Simulation summary

| Crystal | Space group | System | Functional | Remark | Result |
|---|---|---|---|---|---|
| Ir(CH₂CHCH₂)₃* + H* → Ir(CH₂CHCH₂)₂* + CH₃CHCH₂* on IrAl(110) (Al/Ir termination) | - | - | harmonic transition-state theory on optB88-vdW//rev-vdW-DF2 | the same calculation in rev-vdW-DF2 missed its lab check on barriers; only an estimate, as no saddle converged | log10 of the forward rate constant in site⁻¹ s⁻¹ at 200 °C and unit coverages 3.0; log10 of the forward rate constant in site⁻¹ s⁻¹ at 300 °C and unit coverages 4.8; log10 of the forward rate constant in site⁻¹ s⁻¹ at 400 °C and unit coverages 6.0 |
| F-covered Ru(0001) at a coverage of 11.9 F atoms/nm², starting from the clean surface | - | removal of one surface atom as RuF5(g), 0.76 nm² cell | r2SCAN+rVV10 | not checked against measurements; an upper bound | lowest-energy removal cost among the sites examined, any ligands taken off the surface 6.59 eV |
| amorphous HfO₂ with 6.7×10¹⁴ F atoms/cm² | - | reaction Hf* + 4 F* + 4 HI(g) → Hf vacancy + HfI4(g) + 4 HF(g) at a top Hf atom (originally bonded to 5 F and 1 O), 1.19 nm² cell | ωB97M-V//r2SCAN+rVV10 | r2SCAN+rVV10 missed its lab check on which materials etch; one patch of a glass that a learned potential made; the surface is metastable, as it has a lower form | ΔE_overall per atom removed 5.85 eV |
| α-aluminum(III) oxide | - | N at an interstitial site (Nᵢ), charge 0, spin 1/2, about C1 symmetry, nucleus: O with 4 Al at 1.83 to 2.08 Å, 2.35 Å from the atom with the most spin | PBEsol on HSE06 geometries | the sign means little, as η is near 1 | ¹⁷O quadrupolar coupling constant C_Q -2.01 MHz |
| HCHO adsorbed on Ni/Si-terminated NiSi(111) | - | - | detailed balance with unit sticking on optB88-vdW//rev-vdW-DF2 | the same calculation in rev-vdW-DF2 missed its lab check on binding energies | log10(k_des/s⁻¹) at 200 °C -5.7; log10(k_des/s⁻¹) at 300 °C -1.7; log10(k_des/s⁻¹) at 400 °C 1.1 |
| low-density amorphous InGaZnO₄ (5.24 g/cm³) | - | O vacancy (charge +1; the missing O was bonded to 3 In and 1 Zn; nearest metals In at 1.6 Å, In at 2.0 Å, In at 2.8 Å, Zn at 2.8 Å and Zn at 3.3 Å) | HSE06 on r2SCAN geometries | not checked against measurements; a learned potential made the glass; this form is never the stable one in HSE06 | square root of the second central moment of the full EPR spectrum due to In, Ga and H hyperfine interactions 252.8 mT; standard deviation of the full EPR spectrum due to In, Ga and H hyperfine splittings excluding the largest-contributing nucleus 147.1 mT; participation ratio (PR) of the spin density as a fraction of a roughly 170-atom cell 0.047 |
| gas-phase dissociation AlF3(NCMe)⁺ → AlF2(NCMe)⁺ + F | - | NCMe: acetonitrile | ωB97M-V//ωB97X-D3(BJ) | not checked against measurements; unsure, as CCSD(T) disagrees | energy of dissociation at 0 K 0.89 eV |
| electron-impact dissociative attachment of SeF₅ gas forming SeF₄ and F⁻ | - | - | r2SCAN-D4//ωB97X-D3(BJ) | not checked against measurements | thermodynamic threshold (T = 0 K) -1.75 eV |
| vacant O site near the interface of orthorhombic-phase Hf₀.₅Zr₀.₅O₂(100) on amorphous SiO₂ | - | 0.6 Å into the amorphous SiO2 from interface 1, total charge 0, reaction: among the atoms of the O vacancy + H2, a step that breaks Zr-H, Hf-H and Si-H and forms Zr-H, Hf-H and Si-H | HISS | one path at one site in one model; not checked against measurements | reaction energy ΔE_r (E_FS − E_IS) 0.00 eV |
| F loss from gas-phase C₂F₃Br⁺ to give rearranged CFBrCF⁺ | - | parent molecule: bromotrifluoroethylene | ωB97M-V//ωB97X-D3(BJ) | not checked against measurements; a ground state's spin is unsure | energy of dissociation at 0 K 5.48 eV |
| clean Cu(111) | - | reaction C11H19O2* + H2O → Hthd + OH* at a full inhibitor layer of 2,2,6,6-tetramethyl-3,5-heptanedione (enol) (bound by Hthd → C11H19O2* + ½ H2; 1.3 per nm²), 1.48 nm² cell | rev-vdW-DF2//r2SCAN+rVV10 | r2SCAN+rVV10 missed its lab check on layers' densities and losses | TS energy relative to separated reactants -0.34 eV; reaction energy with the products still adsorbed, referenced to the separated reactants -0.37 eV; overall reaction energy, separated reactants to separated products 0.37 eV; E_des of the gaseous product 0.74 eV |
| P42/nmc tetragonal HfO₂, La on 6.25% of cation sites, compensating O vacancies on 1.56% of O sites | - | stress-free, one quasi-random Hf30La2O63 cell | DFT-HSE06 | the same calculation in r2SCAN+rVV10 missed its lab check; the tetragonal cell is distorted, and is tetragonal only on average | mean strain-clamped static permittivity, electronic plus ionic 34.4; smallest principal static relative permittivity, strain-clamped 25.2; middle eigenvalue of the static dielectric tensor at fixed strain 30.1; maximum principal static dielectric constant, strain-clamped 47.8 |
| (111)-oriented germanium in which every top surface atom carries one H atom | - | etch step (*Ge)3GeH + HF(g) + H2O(g) → (*Ge)3GeF + H2(g) + H2O(g) (HF replacing H, with H2O as the proton's relay), 1.25 nm² cell | HSE06-D3(BJ)//r2SCAN+rVV10 with a ωB97M-V cluster correction | r2SCAN+rVV10 missed its lab check on barriers | activation energy E_a with respect to the adsorbed reactant state 1.73 eV; barrier height relative to the separated reactants 1.12 eV; reverse activation barrier with respect to the adsorbed final state 1.78 eV |
| isolated Ga⁰–Zr⁰ atom pair | - | lowest electronic state found, head-on collision, by centre-of-mass energy | scalar-relativistic Hartree-Fock | not checked against measurements | closest-approach distance at 1000 eV 0.612 Å; closest-approach distance at 3000 eV 0.4316 Å |
| Zn substituting for one Ta atom at a depth of 4.6 Å in Ta(110) | - | - | rev-vdW-DF2 | this method missed its lab check on pure metals | E_f(Zn_Ta) with respect to solid Zn and Ta 0.37 eV |
| clean Mo(110) | - | reaction MoOCl4 → MoOCl3* + Cl* at a full inhibitor layer of butanethiol (bound by BuSH → C4H9S* + ½ H2; 5.9 per nm²), less one molecule per cell,, 1.54 nm² cell, gas at 10 Pa | transition-state theory on rev-vdW-DF2//r2SCAN+rVV10 | not checked against measurements; an unconfirmed saddle; the inhibitors move aside, over an unknown barrier; with estimated vibrations | log10 of the reverse rate constant in s⁻¹ at 400 °C 12.2 |
| Pca2_1 ZrO₂:(Gd,Ti) with 12.5% Gd and 6.25% Ti on the cation sublattice and 3.12% charge-compensating V_O on the O sublattice | - | stress-free, one quasi-random Zr26Gd4Ti2O62 cell | DFT-r2SCAN | not checked against measurements; the polar phase is strongly distorted | mean optical dielectric constant 4.97 |
| AlAs (aluminium arsenide) | F-43m, no. 216 | 1/6[11-2](111) slip, in the glide set, under 3% tensile strain along the plane's normal, counting the work against that constant stress | PBEsol on r2SCAN geometries | not checked against measurements | unstable stacking fault energy γ_usf with relaxation only normal to the slip plane 1193 mJ/m²; generalized stacking fault energy (GSFE) at the end of the slip path, relaxed only normal to the fault plane 10.8 mJ/m² |
| C on Si's site near the interface of SiO2 on the polar faces of 4H-SiC | - | 0.8 Å into the 4H-SiC from interface 1, the Si face, (0001), of 4H-SiC against SiO2 | TASK | one site in one model; shallow levels aren't counted; includes a wider rearrangement of the stack | equilibrium defect charge at E_F − E_V = 0, referenced to the 4H-SiC valence band 2 e; equilibrium charge state at E_F = E_C in 4H-SiC -2 e |
| isolated Br⁰–Ba⁰ atom pair | - | lowest electronic state found, the interaction energy over the bare nuclei's repulsion | scalar-relativistic r2SCAN | not checked against measurements | interatomic screening function at 2.2 Å separation -0.000104; interatomic screening function at 2.4 Å separation -0.000290 |
| wz-AlN with a cation-site Dy concentration of 25% | - | stress-free, one quasi-random Al36Dy12N48 cell | DFT (LDA) | the same calculation in r2SCAN+rVV10 missed its lab check | ε_∞,⊥ 5.44; electronic contribution-only relative permittivity ε_∞,33, 3 ∥ c 5.54 |
| Al substituting for Ni at the coincidence interface of NiAl(110) with Ta-terminated WC-type TaN(0001) | - | one antisite atom per 1.51 nm², matched at 13:20 surface cells, rotated by 16.1°, TaN strained by 1.5% and -0.6% | DFT-r2SCAN | this method missed its lab check; an idealized interface, with no sites tried inside the TaN; the host has moments that may be an artifact; the conductor would break within itself first | Rice–Wang ΔW_sep per antisite atom, antisite on the TaN fracture surface (negative = embrittling) -0.06 eV; work-of-separation change per unit area with the antisite atom on the TaN fracture surface -0.01 J m⁻² |
| dissociation of adsorbed CHNH into adsorbed CNH and an adsorbed H atom on Si-terminated PtSi(011) (axes b < a < c) | - | - | harmonic transition-state theory on RPBE//rev-vdW-DF2 | - | log10 k_f(200 °C) in s⁻¹ 2.6; log10 k_f(300 °C) in s⁻¹ 4.8; log10 k_f(400 °C) in s⁻¹ 6.2; log10 of the backward rate constant in site⁻¹ s⁻¹ at 300 °C and unit coverages 5.3 |
| first transition structure for hydrolytic scission of the Ga-P bond of Ga(OH)₂(H₂O)-PH₂, a molecular model of GaP, in water | - | 6 further explicit waters, in pure water, hydrolysis; at this point: 2 H transfers | ωB97M-V/SMD//B3LYP-D4 | - | bond order (Wiberg) of the Ga–P linkage to the departing fragment 0.75; IAO partial charge of the central Ga 1.18 e; IAO charge on the leaving P 0.02 e |